Computed values

DFT-r2SCAN gives Te substituting for Cu at the Σ9 (221)[1-10] symmetric tilt grain boundary in fcc Cu (tellurium at an areal density of one atom per 0.39 nm² of interface, tensile loading normal to the interface at 0 K, transverse lattice held constant, 80-site bicrystal with a minimum width of 5.1 Å and interfaces 12 Å apart, strain based on the impurity-free bicrystal's length) (remark: not fully relaxed) a radius of the largest void, to the nearest nucleus (at 21% strain) of 3.0 Å and a largest lateral slip between neighbouring atoms (at 21% strain) of 1.9 Å.